Calculated properties

aqueous [Ru(CH3N5)2(OH)2(H2O)2]⁺, octahedral, doublet, ligand bound by 2 ring N, protonated at ring N ×2; ligand, in any protonation state: 5-aminotetrazolate / ωB97M-V/SMD//B3LYP-D4 with no outer waters / IAO charge on Ru: 1.24 e / mean intrinsic atomic orbital charge per 5-aminotetrazolate ligand: 0.22 e / mean net charge per inner-sphere water molecule in the intrinsic atomic orbital basis: 0.15 e / IAO charge per coordinated OH group (avg.): -0.49 e / maximum hydrogen IAO charge: 0.439 e / Ru spin population: 0.86
a-SiO<sub>2</sub> with F coverage of 4.1 nm⁻², C atom (in CH3AlCl; bonded to 3 H and Al) of reacted AlMe2Cl (split into CH3AlCl (on O) and CH3 (on Si)), surface concentration Γ = 0.69 nm⁻² / r2SCAN on r2SCAN+rVV10 geometries (remark: one small patch, and a learned potential made the glass; the surface is metastable, as it has a lower form; other products may be lower) / Bader charge on C in the ground state: -0.72 e / final-state Bader charge of C, including the core-hole charge: -1.39 e / ΔN<sub>Bader</sub> of the adsorbate (core-hole state minus ground state, overestimates charge transfer): 0.10
parallel bilayer InSe with AbbA BccB stacking, under +1% biaxial strain, stacking listed bottom to top, anions in uppercase / rev-vdW-DF2 (remark: not checked against measurements; sensitive to the choice of valence shells) / spacing of the atomic planes bounding the van der Waals gap: 2.986 Å
gaseous WCl5(SMe)⁻, doublet, anion of: pentachloro(methanethiolato)tungsten / ωB97X-D3(BJ) / highest Hirshfeld spin population among the chlorine atoms: 0.06 / Hirshfeld spin population on the methanethiolato ligand: 0.01
NbSi<sub>2</sub> in No. 181, (11-21) facet, outer planes as cut: NbSi/Si/Si/NbSi at depths of 0.0/0.1/1.5/1.6 Å / RPBE//rev-vdW-DF2 (remark: not checked against measurements) / specific surface energy: 2.27 J m⁻²
interstitial Ga solute atom in hydrogenated amorphous silicon carbonitride SiCN:H (21% H), charge state q = +1, electron chemical potential at midgap, average over the cells' most stable sites / HSE06 on r2SCAN geometries (remark: not checked against measurements; the glass is a bond-switching model; the guest binds to a flaw of the glass in some cells; the glass settled further in some cells) / solution energy (atomic Ga reference): -2.64 eV
reaction MoCp2* + O* → Mo(Cp)* + cyclo[CH(O)CHCHCHCH]* on Mo(110) / rev-vdW-DF2 (remark: this method puts whole depositions too far uphill) / energy of reaction with all species adsorbed separately: 1.54 eV
hydrogenated amorphous silicon carbonitride (SiCN:H) with 39% H (modelled as Si36N22C28H54), reaction Si-CH3 + CH3OH → Si-OCH3 + CH4 of one molecule with one Si-CH3 bond, at one 1.87 Å bond picked as typical, with the attacked Si bonded to 1 N and 3 C, and the leaving C to 3 H and 1 Si at angles of 111°, 111° and 112° to the bond / r2SCAN on r2SCAN+rVV10 geometries (remark: the same calculation in r2SCAN+rVV10 missed its lab check on reaction energies; the glass is a bond-switching model) / reaction energy (relative to the gas-phase molecule and pristine glass, by-product in the gas phase, negative if exothermic): -1.29 eV
CHCHCH* decomposition to C<sub>2</sub>H<sub>2</sub>* + CH* on an Si-terminated IrSi(011) slab with axes labelled so that b < a < c / harmonic transition-state theory on rev-vdW-DF2 (remark: this method missed its lab check on barriers) / log10(k<sub>1</sub>/s⁻¹), forward step, T = 200 °C: -5.7 / log10(k<sub>1</sub>/s⁻¹), forward step, T = 300 °C: -2.5 / log10(k<sub>1</sub>/s⁻¹), forward step, T = 400 °C: -0.2 / lg(k<sub>rev</sub>/s⁻¹) at 300 °C, site-normalised, unit coverages: 7.7
Ge(SiH<sub>3</sub>)<sub>3</sub>-SiH<sub>3</sub> + HO<sub>2</sub>⁻ reaction in aqueous solution (Ge–Si bond oxidation, SiGe cluster model), reactants plus 3 explicit H2O, etchant conc. 1 M, multistep oxidative route / ωB97M-V/C-PCM//B3LYP-D4 (remark: this method missed its lab check; the vibrations don't confirm a saddle) / ΔG‡(TS1) vs. separated reactants (Si–O formation, 25 °C): 32.2 kJ/mol
clean surface of InGaZnO<sub>4</sub> in the amorphous phase, C atom (in CH3; bonded to 3 H, and to In of the surface) of reacted AlMe3 (split into C2H6Al (on O and Zn) and CH3 (on In)), surface concentration Γ = 0.86 nm⁻² / PBEsol ΔSCF on r2SCAN+rVV10 geometries (remark: not checked against measurements; one small patch, and a learned potential made the glass; other products may be lower) / chemical shift of the carbon 1s binding energy relative to carbon bound to 3 H and Al in vapour-phase trimethylaluminium: 0.00 eV
amorphous mixed oxide of indium, gallium and zinc in the atomic proportions 2:3:1, In atom (bonded to 5 O; to 6 O without the defect; 2.53 Å from the defect) at an O vacancy (charge 0; the missing O was bonded to 2 In, 1 Ga and 1 Zn; nearest metals Ga at 1.6 Å, In at 1.7 Å, Zn at 2.1 Å, In at 2.5 Å and In at 3.5 Å) / LAK on r2SCAN geometries (remark: such values missed their lab check, which had only other elements; a learned potential made the glass) / indium-115 quadrupolar coupling C_Q: -319 MHz
(111) surface of cubic bixbyite In<sub>2</sub>O<sub>3</sub>, initially clean, after substitution of 2 Cl for each of 5.1 O atoms per nm², 1.78 nm² surface cell / r2SCAN+rVV10 (remark: a rebuilt layer, which a real surface needn't reach) / energy of the highest occupied electronic state in the slab's upper half, with the vacuum level at zero: -7.93 eV / LUMO level of the upper half of the slab relative to vacuum: -5.40 eV
fcc Rh, V<sub>Rh</sub>-mediated Pt<sub>Rh</sub> diffusion, path: the lowest for long-range travel / PBEsol (remark: a rival form or path lies close; this method missed its lab check) / migration energy E<sub>m</sub> at ΔV/V<sub>0</sub> = -1.5% (hydrostatic): 2.109 eV / migration energy E<sub>m</sub> at ΔV/V<sub>0</sub> = +1.5% (hydrostatic): 1.953 eV / migration energy at -2% biaxial strain in the (111) plane for the most favorable orientation: 2.101 eV / migration energy at +2% biaxial strain in the (111) plane for the most favorable orientation: 1.825 eV / activation energy for migration in the most favorable orientation, uniaxially stressed along [100] to -1% strain: 1.987 eV / activation energy for migration in the most favorable orientation, uniaxially stressed along [100] to +1% strain: 1.894 eV
amorphous mixed oxide of indium, gallium and zinc in the atomic proportions 2:1:1, Zn atom (with a share of the trapped electrons; neighbours O at 1.94 and 2.07 Å; H at 1.77 Å; nearest metal In at 2.56 Å; 1.47 Å from the defect) at an O vacancy holding one H (charge -1; as H on metal; the missing O was bonded to 2 In and 2 Zn; nearest metals Zn at 1.5 Å, Zn at 2.1 Å, In at 2.5 Å, In at 2.5 Å and In at 2.9 Å) / r2SCAN (remark: a learned potential made the glass; it may ionize in a larger cell; metals trap two of the electrons, and in HSE06 such forms are almost never as stable as charge +1; includes a lasting rearrangement of the glass) / Δn<sub>s</sub> in the atomic sphere relative to the same atom without the defect: 0.10
clean (111) surface of copper, reaction [C6H5S]* + Ru(tmm)(CO)3 → [C6H5S]Ru(tmm)(CO)2* + CO (Ru(tmm)(CO)3 = tricarbonyl(trimethylenemethane)ruthenium) at a full inhibitor layer of benzenethiol (bound by PhSH → C6H5S* + ½ H2; 5.4 per nm²), less one molecule per cell,, 1.48 nm² supercell / optB88-vdW//r2SCAN+rVV10 (remark: not checked against measurements; a lower path may exist; from a constrained structure, not a true saddle) / energy of the transition state with respect to the separated reactants: 4.26 eV / E<sub>a</sub> from the adsorbed state: 4.81 eV